Compound & Space group & System & Functional & Result & experimental value \\
\hline
CaAgTeBr & R-3m & - & HSE06+D3 & mass per unit volume 4.971 g/cm³; average nearest-neighbour interatomic distance 2.899 angstrom; a-axis length 4.490 angstrom; length of lattice vector c 40.82 angstrom; mean distance d_avg of the 3 nearest atoms from the Br site 2.948 angstrom & - \\
Ag2InBr5 (silver indium bromide) & Cmcm, no. 63 & - & DFT-PBEsol & mass per unit volume 5.002 g/cm³; average nearest-neighbour interatomic distance 2.659 angstrom; a-axis length 5.629 angstrom; lattice constant b 13.34 angstrom; length of lattice vector c 12.91 angstrom; mean first-shell distance ⟨R⟩ for the Br site 2.774 angstrom & - \\
Sc2MnVO6 & R3 & - & DFT-r2SCAN & mass per unit volume 4.440 g/cm³; average nearest-neighbour interatomic distance 1.994 angstrom; a-axis length 5.213 angstrom; length of lattice vector c 13.91 angstrom; mean distance d_avg of the 6 nearest atoms from the Mn site 2.120 angstrom & - \\
ReSTe & Cm, no. 8 & - & r2SCAN+rVV10 & mass per unit volume 8.872 g/cm³; average nearest-neighbour interatomic distance 2.475 angstrom; a-axis length 27.00 angstrom; lattice constant b 3.186 angstrom; length of lattice vector c 6.133 angstrom; interaxial angle β in the conventional cell 101.0 deg & - \\
Rb2CuNiF6 (rubidium copper nickel fluoride) & Fm-3m, no. 225 & - & DFT-r2SCAN & mass per unit volume 5.013 g/cm³; average nearest-neighbour interatomic distance 2.187 angstrom; a-axis length 8.141 angstrom; mean distance d_avg of the 6 nearest atoms from the Cu site 2.063 angstrom & - \\
Sn4SeS3Te4 & Cm, no. 8 & - & r2SCAN+D3(BJ) & mass per unit volume 5.656 g/cm³; average nearest-neighbour interatomic distance 2.721 angstrom; a-axis length 12.94 angstrom; lattice constant b 7.842 angstrom; length of lattice vector c 9.053 angstrom; interaxial angle β in the conventional cell 132.1 deg & - \\
MoCr4Al intermetallic & F-43m, no. 216 & uniaxial strain ε = +0.75% along [110] & DFT-r2SCAN & mass per unit volume 7.213 g/cm³; average nearest-neighbour interatomic distance 2.508 angstrom; d_min(Al–first shell) 2.779 angstrom; longest Al–X distance (X = first-shell neighbor) 2.922 angstrom; average lateral strain -0.223 % & - \\
ordered InAs0.25Sb0.75 & Amm2, no. 38 & - & DFT-r2SCAN & mass per unit volume 5.560 g/cm³; average nearest-neighbour interatomic distance 2.749 angstrom & - \\
Mn2InGe & P4/mmm & - & DFT-PBEsol & mass per unit volume 8.712 g/cm³; average nearest-neighbour interatomic distance 2.568 angstrom; a-axis length 2.903 angstrom; length of lattice vector c 6.727 angstrom; mean distance d_avg of the 12 nearest atoms from the Mn site 2.731 angstrom & - \\
Ru4IrRhSi2 (ruthenium iridium rhodium silicide) & P-4m2, no. 115 & - & DFT-PBEsol & mass per unit volume 11.66 g/cm³; average nearest-neighbour interatomic distance 2.531 angstrom; a-axis length 4.492 angstrom; length of lattice vector c 5.331 angstrom; mean distance d_avg of the 8 nearest atoms from the Ru site 2.603 angstrom & - \\
YTiF6 (yttrium titanium fluoride) & Fm-3m, no. 225 & (110) biaxial strain, ε = +1% & DFT-r2SCAN & mass per unit volume 2.907 g/cm³ & - \\
ZnSnCl6 (zinc tin chloride) & P-3, no. 147 & - & DFT-HSE06 & mass per unit volume 3.122 g/cm³; average nearest-neighbour interatomic distance 2.415 angstrom; a-axis length 6.277 angstrom; length of lattice vector c 18.56 angstrom & - \\
ZnLa2C2 (zinc lanthanum carbide) & I4/mmm, no. 139 & - & DFT-PBEsol & mass per unit volume 6.423 g/cm³; average nearest-neighbour interatomic distance 2.135 angstrom; a-axis length 3.899 angstrom; length of lattice vector c 12.49 angstrom; mean distance d_avg of the 2 nearest atoms from the Zn site 1.920 angstrom & - \\
Sc4RuNi2Zn intermetallic & R-3m, no. 166 & - & DFT-r2SCAN & mass per unit volume 5.836 g/cm³; average nearest-neighbour interatomic distance 2.719 angstrom; a-axis length 4.525 angstrom; length of lattice vector c 22.32 angstrom; mean distance d_avg of the 14 nearest atoms from the Ni site 2.962 angstrom & - \\
CoTeO & P4/nmm, no. 129 & - & DFT-PBEsol & mass per unit volume 6.535 g/cm³; average nearest-neighbour interatomic distance 2.062 angstrom; a-axis length 3.654 angstrom; length of lattice vector c 7.711 angstrom; mean distance d_avg of the 4 nearest atoms from the Co site 1.882 angstrom & - \\
PdNiIn4 & P4/mmm & - & DFT-r2SCAN & mass per unit volume 8.361 g/cm³; average nearest-neighbour interatomic distance 2.697 angstrom; a-axis length 4.435 angstrom; length of lattice vector c 6.305 angstrom; mean distance d_avg of the 8 nearest atoms from the Ni site 2.685 angstrom & - \\
Au4In3Sb & I4/mmm & - & DFT-r2SCAN & mass per unit volume 11.32 g/cm³; average nearest-neighbour interatomic distance 2.831 angstrom; a-axis length 5.683 angstrom; length of lattice vector c 11.39 angstrom; mean distance d_avg of the 6 nearest atoms from the In site 2.840 angstrom & - \\
Mo5WRu4 & P4/mmm & - & DFT-r2SCAN & mass per unit volume 11.80 g/cm³; average nearest-neighbour interatomic distance 2.670 angstrom; a-axis length 3.207 angstrom; length of lattice vector c 14.61 angstrom; mean distance d_avg of the 8 nearest atoms from the Mo site 2.699 angstrom & - \\
Zr2Nb3Te4 (zirconium niobium telluride) & Cm, no. 8 & - & DFT-PBEsol & mass per unit volume 7.984 g/cm³; average nearest-neighbour interatomic distance 2.830 angstrom; a-axis length 14.70 angstrom; lattice constant b 3.730 angstrom; length of lattice vector c 10.41 angstrom; interaxial angle β in the conventional cell 134.9 deg & - \\
Ti2NbSb (titanium niobium antimonide) & P4/mmm, no. 123 & - & DFT-r2SCAN & mass per unit volume 7.111 g/cm³; average nearest-neighbour interatomic distance 2.870 angstrom; a-axis length 3.483 angstrom; length of lattice vector c 5.977 angstrom; mean distance d_avg of the 10 nearest atoms from the Ti site 2.902 angstrom & - \\
beta-Zr & Im-3m & - & DFT-r2SCAN & mass per unit volume 6.595 g/cm³; a-axis length 3.581 angstrom; mean distance d_avg of the 8 nearest atoms from the Zr site 3.102 angstrom & density 6.44 g/cm³ (β, bcc, high-temperature phase), a = 3.62 Å (β, bcc, phase stable above 867 C) \\
ordered Sr0.2Ba0.8O & C2/m, no. 12 & - & DFT-PBEsol & mass per unit volume 5.978 g/cm³; average nearest-neighbour interatomic distance 2.652 angstrom; a-axis length 12.73 angstrom; lattice constant b 3.826 angstrom; length of lattice vector c 9.406 angstrom; interaxial angle β in the conventional cell 119.6 deg & - \\
LaAsO3 & R3m, no. 160 & - & DFT-HSE06 & mass per unit volume 4.254 g/cm³; average nearest-neighbour interatomic distance 1.893 angstrom; a-axis length 6.401 angstrom; length of lattice vector c 8.641 angstrom; mean distance d_avg of the 6 nearest atoms from the La site 2.448 angstrom & - \\
LiBa2CuAs2 (lithium barium copper arsenide) & P-6m2, no. 187 & - & DFT-HSE06 & mass per unit volume 5.251 g/cm³; average nearest-neighbour interatomic distance 2.866 angstrom; a-axis length 4.480 angstrom; length of lattice vector c 9.007 angstrom; mean distance d_avg of the 3 nearest atoms from the As site 2.586 angstrom & - \\